Computed values

crystal  symmetry  system  method  remark  magnetic moment [μB per atom]  experiment
Mn₂FeIr₂CoAlGa  No. 115  superlattice period 2 + 2  PBEsol  -  0.88  -
HfTiCu₃  No. 11  superlattice period 2 + 2  PBEsol  -  0.05  -
MnPd₄Cu₃  No. 123  -  mBEEF  -  0.59  -
Mn₂CoNiSi₂  No. 26  superlattice period 1 + 1  HSE06  -  1.23  -
BaSrCuO₃  No. 59  superlattice period 2 + 2  r2SCAN+rVV10  doubtful  0.04  -
MgMnSe2  P4/mmm  3 + 3 superlattice  HISS  not the ground state  1.25  -
Co4LiGaGe2  P4/nmm  2 + 2 superlattice  PBEsol+SOC  -  0.05  -
CsMnBr₃  No. 194  -  LDA+SOC  not the ground state  1.00  -
Mn2Co4SiGe  P4/nmm  2 + 2 superlattice  PBEsol  -  1.25  -
Mg₄Co₂Zn₃Cd₃  No. 166  superlattice period 1 + 1  HSE03  -  0.29  -
FeCoNi₃  No. 160  -  r2SCAN  -  1.34  -
CrMoGe2O4  R-3m  1 + 1 superlattice  r2SCAN  -  0.37  -
Fe₂CuCo₂NiCdGa  No. 25  superlattice period 1 + 1  rev-vdW-DF2  -  1.00  -
MoWCo₈Pt₂  No. 115  superlattice period 1 + 1  r2SCAN+rVV10  doubtful  1.01  -
MnCoNi₂  No. 123  -  LDA  -  0.94  -
Co₂FeAl  No. 225  -  HISS  -  1.29  saturation moment per atom 1.23 μB (L2_1)
CrSCl  -  sheet, two layers, turned 180°, Cl over Cr  LAK  -  1.00  -
MnB  No. 141  -  PBEsol  -  0.73  MnB (FeB type, Pnma): saturation moment per atom 0.915 μB
GdAsO₄  No. 141  -  PBEsol+U  -  1.17  -
FeCoPd₃  No. 160  -  TM  -  1.17  -
Co₄Fe₂AlGa  No. 123  superlattice period 1 + 1  r2SCAN  -  1.27  -
ReWTe₄  No. 187  superlattice period 1 + 1  rev-vdW-DF2  -  0.07  -
Am2O2BrCl  P21/m  2 + 2 superlattice  HSE06  -  2.00  -
FeIr₄ZnGa₂  No. 123  -  r2SCAN  -  0.55  -
MnMoCo₂Ni₄  No. 123  superlattice period 1 + 1  BLYP  -  0.63  -
CsCl-type MnRh  -  -  HSE06  -  2.28  -
Au2MnRhS4  P2/c  2 + 2 superlattice  LDA  -  0.26  -
MnCdSe₂  No. 187  superlattice period 4 + 4  HSE06  not the ground state  1.25  -
VSnO₄  No. 65  superlattice period 1 + 1  WC  -  0.17  -
CsKRuI₆  No. 216  superlattice period 1 + 1  HSE12s  -  0.22  -
CsGdS2  R-3m  -  TASK  -  1.75  -
Cr₃Fe₃N₂  No. 150  superlattice period 1 + 1  PBEsol  -  0.72  -